Simulation summary

Tc_Si in β-Si₃N₄ (in its lowest form at each charge) was studied in DFT (r2SCAN) (remark: not checked against measurements), where its ε(0/-) − Ev equals 2.62 eV, its ∂(ε(0/-1) − E_VBM)/∂P equals 5 meV/GPa and its shift per unit pressure of the (0/-1) trap depth measured from the conduction band edge, EC − ET equals 9 meV/GPa.
Within hybrid DFT (HSE06), the C_Si-V_Si associate in Si (net spin 0 μB at charge 0 and 1 μB at charge -1) (remark: the spin is unsure; may be a broken-symmetry spin state; from an extrapolated curve; such barriers missed their lab check, and real ones can be far lower) is found to have a height of the crossing point above the initial-state minimum in the configuration coordinate diagram, hole capture at q = -1 of 0.62 eV.
Within RPBE on rescaled rev-vdW-DF2 geometries, Mg in place of one Si atom in the top plane of the Si-terminated tetragonal MoSi2(112) surface (remark: the same calculation in rev-vdW-DF2 missed its lab check on pure metals) is found to have an E_f(Mg_Si) with respect to solid Mg and Si of -0.21 eV and a segregation energy relative to the equivalent site 4.4 Å below the surface (negative if this site is favored) of -1.68 eV.
Within HSE06 (partly with r2SCAN force constants) + T-matrix and Boltzmann transport, Pt on Si's site in 4H-SiC (space group P63mc) (4H polytype, hexagonal (h) Si site, charge -1, 3 unpaired electrons, no free-carrier scattering, 1e20 defects/cm³) (remark: the same calculation in r2SCAN missed its lab check on dopants that give free carriers; the defect's scattering is probably a little low; leaves out scattering by the defect's spin or reorientation; from a small supercell, whose images affect the defect strongly) is found to have an avg. phonon-defect scattering rate (ΔIFC only, f = 2 THz) of 0.078 ns⁻¹, an avg. phonon-defect scattering rate (ΔIFC only, f = 3 THz) of 0.44 ns⁻¹, an avg. phonon-defect scattering rate (ΔIFC only, f = 4 THz) of 1.7 ns⁻¹, an avg. phonon-defect scattering rate (ΔIFC only, f = 6 THz) of 26 ns⁻¹, an avg. phonon-defect scattering rate (ΔIFC only, f = 8 THz) of 140 ns⁻¹ and an avg. phonon-defect scattering rate (ΔIFC only, f = 12 THz) of 90 ns⁻¹.
Within rev-vdW-DF2, the molybdenum (110) surface with adsorbed N(CH₃)₂ (1.12 nm² cell) is found to have a mean formation energy per adsorbate at 0.9 per nm², referenced to CH₄(g), NH₃(g) and H₂(g) of 0.54 eV, a mean formation energy per adsorbate at 1.8 per nm², referenced to CH₄(g), NH₃(g) and H₂(g) of 0.54 eV, a mean formation energy per adsorbate at 2.7 per nm², referenced to CH₄(g), NH₃(g) and H₂(g) of 0.57 eV, a mean formation energy per adsorbate at 3.6 per nm², referenced to CH₄(g), NH₃(g) and H₂(g) of 0.57 eV, a mean formation energy per adsorbate at 4.5 per nm², referenced to CH₄(g), NH₃(g) and H₂(g) of 0.78 eV and a mean formation energy per adsorbate at 5.3 per nm², referenced to CH₄(g), NH₃(g) and H₂(g) of 0.92 eV.
the reaction Rh(CH3C(O)CHC(CH2)O)(acac)2* → Rh(acac)2* + CH3C(O)CHC(CH2)O* on Rh(211) (acac: acetylacetonate) was studied in r2SCAN+rVV10//rev-vdW-DF2 (remark: the same calculation in rev-vdW-DF2 missed its lab check; the slab's lower magnetic state isn't used), where its energy barrier for the surface reaction from the adsorbed initial state equals 1.09 eV.
The etch step *WBr3 + *Br → WBr4(g) (the W is an adatom, and takes Br from the terrace) on W(110) with a terrace Br coverage of 0.9 nm⁻² (1.13 nm² cell) was studied in RPBE//r2SCAN+rVV10 (remark: not checked against measurements; the open-shell product is less sure), where its product desorption energy, starting from its lowest-energy adsorption mode found equals 3.57 eV.
Within harmonic transition-state theory on rev-vdW-DF2, the reaction NiCp2* → Ni(cyclo[CCHCHCHCH])(Cp)* + H* on Ni/Si-terminated NiSi(111) precovered with 2.6 H per nm² (1.54 nm² cell) (remark: this method missed its lab check on clean surfaces' barriers; any barrier to entering the layer is left out; may be too fast, as any rise to the separated fragments isn't counted) is found to have a log10 of the reactive sticking probability at 300 °C, assuming no blocking by the layer of -0.2.
Within transition-state theory on r2SCAN+rVV10, the reaction Si-C + HF → Si-F + H-C of one molecule with one Si-C bond in amorphous SiOCN with 11 at.% H (Si₄₀O₄₀N₁₈C₁₀H₁₄ model) (at one 1.98 Å bond picked for a low product, with the attacked Si bonded to 3 O and 1 C, and the leaving C to 2 H and 2 Si at angles of 101°, 102° and 140° to the bond) (remark: not checked against measurements; the glass is a bond-switching model; may be several orders of magnitude too high; no tunnelling or back reaction) is found to have a decadic logarithm of the rate coefficient in s⁻¹ for a molecule in the site neighbouring the bond at 25 °C of -8.4 and a log10(r/s⁻¹) for the per-bond rate r at 25 °C and an equilibrium gas pressure of 1 bar of -8.4.
Within DFT (r2SCAN), Cl occupying the oxygen site in amorphous 1:3:2 In-Ga-Zn oxide (remark: a learned potential made the glass; not checked against measurements; some of its traps are shallow in r2SCAN, and may ionise in a larger cell) is found to have a standard deviation over sites of the Fermi level at which charge states +1 and -1 have equal formation energy of 0.28 eV.
Within r2SCAN on r2SCAN+rVV10 geometries, the 180° wall between polar domains on the (101̄0) plane of wurtzite Al₀.₉₂₆Mg₀.₀₃₇Ti₀.₀₃₇N (the zigzag inversion boundary IDB*, one random arrangement of 216 sites) (remark: not checked against measurements) is found to have a domain wall energy of 224 mJ/m² and a mean barrier for sideways motion of the flat domain wall by one step of 481 mJ/m².
Within rev-vdW-DF2//r2SCAN+rVV10, the reaction HBr(g) → HBr(surface, split or whole) on initially bare α-quartz SiO2(0001), closed by siloxane bridges, after adsorbing 2.8 HBr per nm² (1.44 nm² cell) (remark: not checked against measurements; a rebuilt layer, which a real surface needn't reach) is found to have a mean ΔE_rxn from zero up to this coverage of -0.61 eV and an average reaction energy from 1.4 per nm² to this coverage of -0.45 eV.